Crystal, Space group, System, Functional, Remark, Result
amorphous SiO2 with 4.1 OH per nm², -, "those unreacted O-H bonds that were held in place (1 per cell) around the step O-H* + SiMe3Cl → O-SiMe3* + HCl, 1.5 nm² cell", finite-field PBEsol, "not checked against measurements; one small patch, and a learned potential made the glass; each bond is taken as a local mode", "sum of the infrared intensities of their stretching vibrations before the step, for light polarized along the surface normal 22 km/mol"
TeO₂ (amorphous), -, "reaction Te-O + H2O → Te-OH + H-O of one molecule with one Te-O bond, at the TS for cleavage of one typical Te–O bond (length 2.02 Å, Te–O–Te angle 119°, Te center bound to 4 O, departing O to 2 Te)", r2SCAN+rVV10, a learned potential made the glass; the attacked bond doesn't fully break, imaginary wavenumber ν̃‡ with the spectator glass atoms fixed 714 cm-1; leaving-group distance d(Te–O_lg) at the attacked Te 2.18 Å; internuclear distance r between the attacked tellurium and the oxygen of the attacking molecule 2.20 Å; O(molecule)–H(transferred) distance 1.28 Å; O···H distance (leaving atom to transferred atom) 1.14 Å
clean (110)-oriented In₀.₅Ga₀.₅As surface, -, "C atom (bonded to 2 O and C) of intact adsorbed acetic acid, surface coverage 0.69 nm⁻²", r2SCAN on r2SCAN+rVV10 geometries, "the alloy is an ordered stand-in; less sure, as electrons probably drifted into a level that the hole pulls down", atoms-in-molecules (AIM) charge on C with the core vacancy present and its charge counted 0.39 e; adsorbate Bader electron gain in the core-hole state (overstates charge transfer) 0.67
beta-gallium(III) oxide, -, "Pt(Ga), charge 0, spin 1/2, on the Ga site with 6 O at a mean 2.00 Å, about C1 symmetry, nucleus: Ga with 6 O at 1.93 to 2.13 Å, 3.13 Å from the atom with the most spin", DD-PBE0 on HSE06 geometries, the isotropic part lacks core polarization, ⁶⁹Ga isotropic hyperfine coupling -16.6 MHz; ⁶⁹Ga anisotropic hyperfine parameter b (A∥ = a + 2b) 0.22 MHz
interstitial H near the interface of Al2O3 on cation-terminated In0.5Ga0.5As(001), -, "0.4 Å into the amorphous Al2O3 from interface 1, the upper cation-terminated (001) face of In0.5Ga0.5As against Al2O3, bonded to 1 O at charge +1, bonded to 1 In at charge -1", r2SCAN, "one site in one model; one charge is only metastable; the H stays a proton, with its electrons on the stack's own atoms; a charge may be bound only by the small cell; the same calculation in HSE06 missed its lab check", Fermi level position above the In₀.₅Ga₀.₅As VBM where the stable charge state changes between +1 and 0 1.15 eV
amorphous InZnO_x (In/Zn = 1/2), -, "Zn atom (with a share of the trapped electrons; neighbours O at 1.96, 2.04 and 2.17 Å; nearest metal Zn at 2.48 Å; 4.04 Å from the defect) at interstitial H (charge -1; as a hydroxyl; nearest metals Zn at 2.5 Å, Zn at 2.6 Å, Zn at 2.6 Å, In at 2.7 Å and In at 2.7 Å)", LAK ΔSCF on r2SCAN geometries, "not checked against measurements; a learned potential made the glass; it may ionize in a larger cell; metals trap two of the electrons, and in HSE06 such forms are almost never as stable as charge +1; includes a lasting rearrangement of the glass; without the cell's charged background, about 0.2 eV higher per unit of positive charge", ΔBE(Zn 2p) relative to the Zn mean in the defect-free film -0.09 eV
solid GeO₂, P42/mnm, etch reaction GeO2(s) + 4 HCOOH(g) → Ge(HCOO)4(g) + 2 H2O(g), HSE06-D3(BJ)//r2SCAN+rVV10, only r2SCAN+rVV10 has a lab check's verdict, total reaction energy per atom removed 1.19 eV
amorphous GaZnO_x (Ga/Zn = 5/1), -, "O atom (of a hydroxyl; neighbours Ga at 1.87 Å (which has 5 O), Ga at 1.94 Å (5 O); H at 0.994 Å; 0.99 Å from the defect) at interstitial H (charge +1; as a hydroxyl; nearest metals Ga at 2.4 Å, Ga at 2.4 Å, Ga at 2.6 Å, Zn at 2.7 Å and Zn at 3.1 Å), broadened by 1 eV, energy scale aligned to the experimental peak of ZnO", r2SCAN with half a core hole, not checked against measurements; a learned potential made the glass, O K-edge absorption cross section at the 1st of 2 peaks 0.80 Mb; σ_abs at O K-edge peak 2 of 2 1.36 Mb
intermediate in the gas-phase ligand metathesis IrHF₅ + BH₃ → IrH₂F₄ + BH₂F, -, "quartet, whose only reacting bonds are the old B-H and the new B-F", r2SCAN-D4//ωB97X-D3(BJ), not checked against measurements; strong spin-orbit coupling is left out, ΔH(298 K) relative to separated reactants -141.6 kJ/mol
pristine Ir(111) slab, -, "band of the C-C stretch of CH bonded to two C and Co (the lower in wavenumber of 2 such; one mode per cell) at the reacting site after the step CoCp(CO)2 → Co(C5H5)(CO)* + CO*, A_cell = 1.0 nm²", PBEsol, the product may have lower forms, average length of the stretching bonds 1.428 Å
hexagonal 4H-SiC(0001) with one OH per top-layer Si, -, "ordered monolayer of the silanetriol C11H26O3Si (O-H* + R-Si(OH)3 → O-Si(OH)2R* + H2O, R = undecyl), packing density 4.88 molecules/nm², 2 per supercell", BEEF-vdW on rev-vdW-DF2 geometries, not checked against measurements; on the hexagonally stacked one of this polytype's two terraces; the silanes aren't cross-linked, monolayer formation energy per molecule from the uncoated substrate and the vapor (negative values favorable) 0.17 eV
Co-for-Si substitution at the (101) twin boundary of MnP-structure NiSi, -, solute coverage of 0.99 nm⁻², PBEsol, not checked against measurements; a lower structure may exist, "segregation energy at the most favourable site relative to the corresponding bulk NiSi site, negative if bound -0.27 eV"
Ca2 Cd1 Pt2, Immm, "(101) single crystal, in-plane transport perpendicular to [111̄], fully diffuse surface scattering (p = 0)", r2SCAN + a Boltzmann size-effect model, not checked against measurements; its bulk resistivity comes from a calculation that missed its lab check, electrical resistivity as a 5 nm thin film at 295 K 25.2 μΩ-cm; electrical resistivity as a 10 nm thin film at 295 K 18.5 μΩ-cm; electrical resistivity as a 20 nm thin film at 295 K 14.8 μΩ-cm
ordered Hf₀.₅Zr₀.₅O₂, Pc, "C(O)-Si(Hf) associate, polar orthorhombic phase, Hf and Zr in alternate (001) planes, charge +1, spin 1/2, on the O site with 2 Hf and 1 Zr at a mean 2.11 Å, about C1 symmetry, nucleus: Hf with 7 O at 2.09 to 2.24 Å, 3.11 Å from the atom with the most spin", HSE06, the isotropic part lacks core polarization, isotropic hyperfine coupling constant of ¹⁷⁷Hf 23.9 MHz; dipolar ¹⁷⁷Hf hyperfine coupling constant T (A∥ = a_iso + 2T) 1.33 MHz
germanium, Fd3̄m, "indium on the germanium site at the undissociated screw dislocation, Burgers vector 1/2⟨110⟩, line along ⟨110⟩, core structure: glide set, reconstructed with a double period, one defect per 16.1 Å of line", dielectric-dependent r2SCAN hybrid on r2SCAN geometries, "the same calculation in r2SCAN missed its lab check in Si; the clean core has a lower form, which was corrected for; an electronic state is unsure", binding energy to the dislocation in charge state -1 (positive = attractive) 0.38 eV
monoclinic hafnia, -, "Ba(Hf)-V(O) associate, O site type: 3 × Hf at mean 2.08 Å, spin polarization 0 μB at q = +2 and 1 μB at q = +1", DD-r2SCAN, "one charge is never the lowest (negative U); one vibration describes it poorly; the carrier changes its orbital on the way; the host also self-traps holes; such barriers missed their lab check, and real ones can be far lower", "height of the crossing point above the initial-state minimum in the configuration coordinate diagram, hole capture at q = +1 0.42 eV"
"oxygen-deficient m-ZrO₂, S.G. P21/c, 1.56% of the oxygen sublattice vacant without charge compensation", -, "coherent with the polar phase's (001) plane at +2% biaxial strain, in its own energetically preferred orientation, Zr₃₂O₆₃ simulation cell", HSE06 on r2SCAN+rVV10 geometries, not checked against measurements, "HOMO offset relative to the polar Pca2_1 film, with levels aligned at the anions -0.09 eV; CBM relative to the polar Pca21 film's CBM, anion-aligned -0.05 eV"
vacant O site near the interface of (001)-oriented monoclinic HfO₂ on amorphous SiO₂, -, 0.8 Å from interface 2 in m-HfO₂, HSE06, one site in one model; shallow levels aren't counted; a lower state of another sort isn't counted, preferred charge state with EF at the top of the valence band of monoclinic HfO₂ 2 e; stable charge with the Fermi level at the CBM of monoclinic HfO₂ -1 e
pristine cobalt (0001) substrate, -, "N atom (bonded to N, and to Co of the surface) of intact adsorbed N2, surface coverage 1.19 nm⁻²", RPBE ΔSCF on r2SCAN+rVV10 geometries, -, BE(N 1s) relative to the Fermi edge with single-line experimental calibration 400.05 eV
"ZrO₂:(Ca,Nb) in the polar Pca2₁ phase, on 6.25% and 12.5% of cation sites respectively", -, "σ = 0, single SQS configuration, Zr₂₆Nb₄Ca₂O₆₄", HSE06, not checked against measurements, mean high-frequency relative permittivity 4.74
reaction CH₃* → CH₂* + H* on Si-terminated PtSi(011) (axes b < a < c) precovered with 15.8 Si per nm², -, lateral cell area: 1.58 nm², harmonic transition-state theory on optB88-vdW//rev-vdW-DF2, "the same calculation in rev-vdW-DF2 missed its lab check on clean surfaces' barriers; the surface itself rearranges; the layer rearranges into a lower form than its reference; the barrier may be too high, as the path starts above the reactants' lowest state; the search may have missed a lower arrangement of the layer", "log10(k1/s⁻¹), forward step, T = 200 °C -10.9; log10(k1/s⁻¹), forward step, T = 300 °C -6.8; log10(k1/s⁻¹), forward step, T = 400 °C -3.9"
diamond cubic silicon, Fd3̄m, "Ga(Si)-Crᵢ associate, spin magnetic moments of 4 and 5 μB in charge states +1 and 0, respectively", HISS + one-dimensional multiphonon theory with HSE06 coupling, "the carrier changes its orbital on the way; from an extrapolated curve; other routes probably dominate; such values missed their lab check badly, and real capture can be far faster", "hole-capture cross section of the 0 charge state at room temperature, direct multiphonon process 2e-18 cm²"
"Sb-substituted AlN in the layered hexagonal phase, kept flat, with Sb at 8.33% cation-site occupancy", -, "σ = 0, single SQS configuration, Al₄₄Sb₄N₄₈", PBEsol, not checked against measurements, lattice constant a 3.369 Å; cell length c 4.224 Å
cubic scandia, -, "F(O)-F(O) associate, lowest formation energy configuration for each q", HSE06, the pair may not be bound; not checked against measurements, "change in charged-state formation energy at EF = VBM, q = +2, hydrostatic ΔV/V = -1.5% 54 meV; change in charged-state formation energy at EF = VBM, q = +2, hydrostatic ΔV/V = +1.5% -56 meV; strain-induced change in formation energy of the defect in charge state +2 with the Fermi level at the valence band maximum, most favourable orientation, (001) biaxial strain of -2% 185 meV; strain-induced change in formation energy of the defect in charge state +2 with the Fermi level at the valence band maximum, most favourable orientation, (001) biaxial strain of +2% 65 meV; formation enthalpy change of the defect in charge state +2 with uniaxial loading along [110] to -1% strain, preferred orientation, Fermi energy at the valence-band edge 32 meV; formation enthalpy change of the defect in charge state +2 with uniaxial loading along [110] to +1% strain, preferred orientation, Fermi energy at the valence-band edge 5 meV"